Computed values

single Ga atom on freestanding GaS monolayer with one S vacancy in the top S layer, as adsorbed, incident from above, supercell with 63 atoms in the sheet by HSE06+rVV10 on r²SCAN+rVV10 geometries -> absolute HOMO level on the vacuum scale, atom side -5.40 eV, absolute LUMO level on the vacuum scale, atom side -4.33 eV
one Cu atom on free-standing monolayer h-BN with a four-atom hole (one N and its three neighbours), where it lands, in a periodic sheet of 68 atoms by r²SCAN+rVV10 -> absolute HOMO level on the vacuum scale, atom side -6.05 eV, absolute LUMO level on the vacuum scale, atom side -5.48 eV
one titanium atom on an unsupported 1T-HfS2 monolayer with two sulfur vacancies, one on each side, at the closest possible distance, adsorbed state, 46-atom supercell of the sheet by r²SCAN+rVV10 -> absolute HOMO level on the vacuum scale, atom side -4.73 eV, absolute LUMO level on the vacuum scale, atom side -4.16 eV
isolated Fe atom on defective free-standing ML 1T-HfSe2 (one V_Se, upper Se sublayer), as adsorbed, incident from above, supercell with 47 atoms in the sheet by r²SCAN+rVV10 -> absolute HOMO level on the vacuum scale, atom side -5.01 eV, absolute LUMO level on the vacuum scale, atom side -4.77 eV
single Sn atom on Se-deficient freestanding monolayer 1H-MoSe2, one Se atom removed from the top surface, as adsorbed, incident from above, supercell with 80 atoms in the sheet by HSE06+rVV10 on r²SCAN+rVV10 geometries -> absolute HOMO level on the vacuum scale, atom side -5.66 eV, absolute LUMO level on the vacuum scale, atom side -4.54 eV
one K atom on unsupported monolayer h-BN with a di-vacancy defect, adsorbed state, 70-atom supercell of the sheet by HSE06+rVV10 on r²SCAN+rVV10 geometries -> absolute HOMO level on the vacuum scale, atom side -5.26 eV, absolute LUMO level on the vacuum scale, atom side -2.51 eV
single K atom on free-standing ML 1H-MoTe2 with one empty Te column, adsorbed state, 61-atom supercell of the sheet by HSE06+rVV10 on r²SCAN+rVV10 geometries -> absolute HOMO level on the vacuum scale, atom side -4.50 eV, absolute LUMO level on the vacuum scale, atom side -3.39 eV
one W atom on a free-standing h-BN monolayer with a four-atom vacancy (one N atom plus its three nearest neighbors removed), adsorbed state, 68-atom supercell of the sheet by r²SCAN+rVV10 -> absolute HOMO level on the vacuum scale, atom side -5.76 eV, absolute LUMO level on the vacuum scale, atom side -5.20 eV
isolated Zn atom on suspended single-layer h-BN containing a hexavacancy (one hexagonal ring removed), adsorbed state, 66-atom supercell of the sheet by r²SCAN+rVV10 -> absolute HOMO level on the vacuum scale, atom side -4.51 eV, absolute LUMO level on the vacuum scale, atom side -3.24 eV
Ir single atom on suspended monolayer h-BN with a single V_N defect, as adsorbed, incident from above, supercell with 71 atoms in the sheet by HSE06+rVV10 on r²SCAN+rVV10 geometries -> absolute HOMO level on the vacuum scale, atom side -6.07 eV, absolute LUMO level on the vacuum scale, atom side -2.20 eV
one Zr atom on free-standing monolayer 1H-MoS2 with a 21.8° tilt boundary of pentagons and heptagons, with S-S bonds, where it lands, in a periodic sheet of 120 atoms by r²SCAN+rVV10 (remark: the cell has a second, opposite boundary) -> absolute HOMO level on the vacuum scale, atom side -5.10 eV, absolute LUMO level on the vacuum scale, atom side -4.98 eV
one W atom on a free-standing 1H-MoSe2 sheet with an isolated Mo vacancy, adsorbed state, 80-atom supercell of the sheet by r²SCAN+rVV10 -> absolute HOMO level on the vacuum scale, atom side -5.57 eV, absolute LUMO level on the vacuum scale, atom side -4.01 eV
one Hf atom on a perfect, vacancy-free 1H-MoSe2 ML sheet (freestanding), adsorbed state, 81-atom supercell of the sheet by HSE06+rVV10 on r²SCAN+rVV10 geometries -> absolute HOMO level on the vacuum scale, atom side -4.38 eV, absolute LUMO level on the vacuum scale, atom side -3.66 eV
single Sb atom on freestanding GaSe monolayer with one Se vacancy in the top Se layer, as adsorbed, incident from above, supercell with 63 atoms in the sheet by r²SCAN+rVV10 -> absolute HOMO level on the vacuum scale, atom side -5.88 eV, absolute LUMO level on the vacuum scale, atom side -5.25 eV
lone cesium atom on a free-standing one-layer 1H-MoS2 membrane with a top-side S vacancy dimer, as adsorbed, incident from above, supercell with 79 atoms in the sheet by HSE06+rVV10 on r²SCAN+rVV10 geometries -> absolute HOMO level on the vacuum scale, atom side -4.82 eV, absolute LUMO level on the vacuum scale, atom side -3.87 eV
one Mg atom on free-standing monolayer 1T-HfS2 with two S vacancies, one in each face and as close as they can be, where it lands, in a periodic sheet of 46 atoms by r²SCAN+rVV10 -> absolute HOMO level on the vacuum scale, atom side -4.66 eV, absolute LUMO level on the vacuum scale, atom side -4.54 eV